Computed values

PBEsol (partly with r2SCAN force constants) + T-matrix and Boltzmann transport gives the $\mathrm{Ir_{Ga}}$ defect in gallium monoarsenide (GaAs) (charge +1, 1 unpaired electron, no free-carrier scattering) (remark: the same calculation in r2SCAN missed its lab check on dopants that give free carriers; the defect's scattering is probably a little low; leaves out scattering by the defect's spin or reorientation; rough, as its electronic state depends on the k-points) a lattice thermal conductivity (LTC) with 1 × 10^17 defects/cm^3 at room temperature of 35.7 W/mK, a phonon thermal conductivity at room temperature and a defect density of 1 × 10¹⁸ cm⁻³ of 34.2 W/mK, a 300 K lattice thermal conductivity at a defect density of 1E19 cm-3 of 27.4 W/mK, a lattice thermal conductivity (LTC) with 1 × 10^20 defects/cm^3 at room temperature of 14.7 W/mK and a κ$_{L}$ at room temperature with 1 × 10²¹ defects/cm³ of 5.01 W/mK.
r2SCAN + T-matrix and Boltzmann transport predicts that the $\mathrm{Al_{Ga}}$ defect in IGZO (ZnInGaO$_{4}$) (space group R3m) (ordered model, neutral, 1e20 defects/cm³) (remark: this method missed its lab check; the real, disordered material conducts heat much less well) has a κ$_{ph}$(300 K) along c of 17.0 W/mK.
r2SCAN + T-matrix and Boltzmann transport gives the $\mathrm{Mo_{In}}$ defect in indium mononitride (InN) (charge +3, no free-carrier scattering, 1e20 defects/cm³, averaged over directions) (remark: this method missed its lab check on dopants that give free carriers; the defect's scattering is probably a little low; the change in the bonds probably reaches beyond the atoms calculated) a lattice thermal conductivity κ$_{L}$ at room temperature including only the force-constant perturbation of the defect of 52.7 W/mK.
HSE06 (partly with r2SCAN force constants) + T-matrix and Boltzmann transport gives the $\mathrm{Mn_{i}}$ defect in sapphire (aluminium oxide) (charge +3, 2 unpaired electrons, no free-carrier scattering, 1e20 defects/cm³) (remark: the same calculation in r2SCAN missed its lab check on dopants that give free carriers; the defect's scattering is probably a little low; leaves out scattering by the defect's spin or reorientation) a lattice thermal conductivity perpendicular to the c axis at room temperature of 26.8 W/mK and a κ$_{ph}$(300 K) along c of 28.0 W/mK.
HSE06 (partly with r2SCAN force constants) + T-matrix and Boltzmann transport predicts that the $\mathrm{Zr_{Al}}$ defect in aluminium nitride (AlN) (charge -1, 2 unpaired electrons, no free-carrier scattering, 1e20 defects/cm³, averaged over directions) (remark: the same calculation in r2SCAN missed its lab check on dopants that give free carriers; leaves out scattering by the defect's spin or reorientation; from a small supercell, whose images affect the defect strongly) has a lattice thermal conductivity at room temperature with defect scattering from the mass difference only of 161 W/mK.
PBEsol (partly with r2SCAN force constants) + T-matrix and Boltzmann transport predicts that the $\mathrm{Fe_{i}}$ defect in cassiterite (tin(IV) oxide) (charge +2, 4 unpaired electrons, no free-carrier scattering, 1e20 defects/cm³, averaged over directions) (remark: the same calculation in r2SCAN missed its lab check on dopants that give free carriers; the defect's scattering is probably a little low; leaves out scattering by the defect's spin or reorientation) has a κ$_{lat}$ at room temperature with defect-induced IFC changes alone (defect mass set to zero) of 25.4 W/mK.
r2SCAN + T-matrix and Boltzmann transport predicts that the $\mathrm{W_{Si}}$ defect in zinc-blende GeSi (space group F-43m) (ordered model, charge -1, 1 unpaired electron, no free-carrier scattering, 1e20 defects/cm³) (remark: this method missed its lab check on dopants that give free carriers; leaves out scattering by the defect's spin or reorientation; the real, disordered material conducts heat much less well; the force constants are rough; sensitive to a small gap between the defect's levels) has a lattice thermal conductivity at room temperature with defect scattering from the mass difference only of 42.7 W/mK and a lattice thermal conductivity κ$_{L}$ at room temperature including only the force-constant perturbation of the defect of 53.5 W/mK.
HSE06 (partly with r2SCAN force constants) + T-matrix and Boltzmann transport predicts that interstitial C in beta-Ga2O3 (space group C2/m) (charge +4, no free-carrier scattering, 1e20 defects/cm³, averaged over directions) (remark: the same calculation in r2SCAN missed its lab check on dopants that give free carriers; the defect's scattering is probably a little low; rough, as a distortion around the defect is nearly unstable) has a κ$_{lat}$ at room temperature with defect-induced IFC changes alone (defect mass set to zero) of 8.65 W/mK.